amorphous SiO2 containing 1.4 free OH per nm², ligand transfer O* + SO2Cl2 → O-SO2Cl* + Cl*, which hands Cl to a top Si atom (originally bonded to 4 O), 1.45 nm² cell; r2SCAN+rVV10 (remark: one patch of a glass that a learned potential made; the site is in a strained three-membered ring; the surface is metastable, as it has a lower form); qTS(Si) of the reacting atom (Bader) 3.26 e; qTS(O) of the reacting atom (Bader) -1.43 e; qTS(S) of the reacting atom (Bader) 2.93 e; qTS(Cl) of the reacting atom (Bader) -0.41 e